DFT results

MACE-MPA-0 (machine-learned potential) gives CdSnSiGeO₇ [P1, triclinic] a shear modulus (VRH average) of 53.26 GPa, an E_VRH of 141.2 GPa, a highest Γ-point phonon frequency of the simulation cell of 919.7 cm-1 and an excess enthalpy over a mechanical mixture of C2 CdSnGe₂O₇ and C2 CdSnSi₂O₇ of 2.338 meV per atom.

PET-MAD-S 1.6 (machine-learned potential) predicts that ScCu₂N₂I [P-6m2, hexagonal] has a shear modulus (VRH average) of 35.25 GPa, an E_VRH of 95.75 GPa, a single-crystal elastic constant C11 of 172.3 GPa, a single-crystal elastic constant C12 of 102.2 GPa, a single-crystal elastic constant C13 of 69.87 GPa and a single-crystal elastic constant C33 of 185.0 GPa.

PET-OMAD-S (machine-learned potential) gives Ag3AuCd4Sb4 [P-43m] a shear modulus (VRH average) of 8.87 GPa, an E_VRH of 25.53 GPa, a highest Γ-point phonon frequency of the simulation cell of 150.3 cm-1, a Poisson's ratio ν_H in the Hill approximation of 0.439, a longitudinal sound speed in the polycrystalline material of 3.072 km/s and a transverse acoustic velocity v_T in polycrystalline form of 1.015 km/s.

MACE-MPA-0 (machine-learned potential) gives ZrScAgHg₅ [Amm2, orthorhombic] a shear modulus (VRH average) of 22.07 GPa, an E_VRH of 59.93 GPa, a highest Γ-point phonon frequency of the simulation cell of 156.9 cm-1, an excess enthalpy over a mechanical mixture of P-6m2 ZrScHg₆ and P-6m2 ZrScAg₆ of -13.84 meV per atom, a Poisson's ratio ν_H in the Hill approximation of 0.358 and a longitudinal sound speed in the polycrystalline material of 2.883 km/s.

MACE-MPA-0 (machine-learned potential) gives MgTiNi₂Bi₂ [R3m, rhombohedral] a shear modulus (VRH average) of 38.34 GPa, an E_VRH of 98.56 GPa, a single-crystal elastic constant C11 of 128.6 GPa, a single-crystal elastic constant C12 of 53.37 GPa, a single-crystal elastic constant C13 of 50.86 GPa and a single-crystal elastic constant C33 of 121.5 GPa.

PET-MAD-S 1.6 (machine-learned potential) gives Ti2HfCN2 [Immm] a shear modulus (VRH average) of 164.4 GPa, an E_VRH of 403.2 GPa, a Poisson's ratio ν_H in the Hill approximation of 0.226, a longitudinal sound speed in the polycrystalline material of 7.499 km/s, a transverse acoustic velocity v_T in polycrystalline form of 4.461 km/s and an elastic Debye temperature θ_D of 671.0 K.

PET-OMAD-S (machine-learned potential) gives TiTaRu₄Al₂ [R-3m, rhombohedral] a shear modulus (VRH average) of 113.9 GPa, an E_VRH of 291.0 GPa, a single-crystal elastic constant C11 of 368.6 GPa, a single-crystal elastic constant C12 of 141.3 GPa, a single-crystal elastic constant C13 of 144.8 GPa and a single-crystal elastic constant C33 of 364.8 GPa.

DFT-PBEsol predicts that MgHgSeTe [R3m, rhombohedral] has a shear modulus (VRH average) of 12.75 GPa, an E_VRH of 34.78 GPa, a single-crystal elastic constant C11 of 65.40 GPa, a single-crystal elastic constant C12 of 35.03 GPa, a single-crystal elastic constant C13 of 29.38 GPa and a single-crystal elastic constant C33 of 66.33 GPa.

MACE-MPA-0 (machine-learned potential) gives Al₃AsP₂O₁₂ [C2, monoclinic] a shear modulus (VRH average) of 29.68 GPa, an E_VRH of 63.21 GPa, a highest Γ-point phonon frequency of the simulation cell of 1179 cm-1, an excess enthalpy over a mechanical mixture of P3121 AlAsO₄ and P3121 AlPO₄ of 0.145 meV per atom, a Poisson's ratio ν_H in the Hill approximation of 0.065 and a longitudinal sound speed in the polycrystalline material of 4.904 km/s.

DFT-PBEsol gives Li₄AgCl₃Br₂ [Immm, orthorhombic] a shear modulus (VRH average) of 16.60 GPa, an E_VRH of 42.99 GPa, a highest Γ-point phonon frequency of the simulation cell of 339.5 cm-1, a Poisson's ratio ν_H in the Hill approximation of 0.295, a longitudinal sound speed in the polycrystalline material of 4.000 km/s and a transverse acoustic velocity v_T in polycrystalline form of 2.156 km/s.

PET-OMAD-S (machine-learned potential) predicts that Ga₂PAs [Pmn2₁, orthorhombic] has a shear modulus (VRH average) of 41.18 GPa, an E_VRH of 103.4 GPa, a Poisson's ratio ν_H in the Hill approximation of 0.256, a Vickers hardness predicted by an empirical model of 6.218 GPa, a longitudinal sound speed in the polycrystalline material of 5.127 km/s and a transverse acoustic velocity v_T in polycrystalline form of 2.938 km/s.

PET-OMat-S (machine-learned potential) gives Co₂Cu [P2/m, monoclinic] a shear modulus (VRH average) of 71.99 GPa, an E_VRH of 190.3 GPa, a Poisson's ratio ν_H in the Hill approximation of 0.321, a longitudinal sound speed in the polycrystalline material of 5.523 km/s, a transverse acoustic velocity v_T in polycrystalline form of 2.833 km/s and an elastic Debye temperature θ_D of 422.3 K.